At the r²SCAN+rVV10+SOC level, a vacancy of Se beside a vacancy of Se across the layer in free-standing monolayer GeSe (puckered) (remark: the same atoms are lower as another defect; such values missed their lab check) shows a (0/1+) defect level above the top of the valence band of -0.03 eV, a (0/1+) defect level below the bottom of the conduction band of 1.59 eV, a (+1/0) transition level referenced to vacuum of -5.00 eV, a (1-/0) defect level above the top of the valence band of 1.26 eV, a (1-/0) defect level below the bottom of the conduction band of 0.30 eV and a (0/-1) transition level referenced to vacuum of -3.70 eV.
At the HISS level, a substitutional vanadium impurity at the Ga site in InGaZnO4 (IGZO) (P2/m) (ordered cation arrangement, net magnetization 1 μB (q = +1), 2 μB (q = 0)) (remark: the carrier changes its orbital on the way; from an extrapolated curve; such barriers missed their lab check, and real ones can be far lower) shows a classical activation energy for hole capture at charge 0, from the CC diagram of 0.27 eV.